Mg2Y2Cu2As3P (Cm) was studied in GGA-PBEsol, where its bulk modulus equals 79 GPa.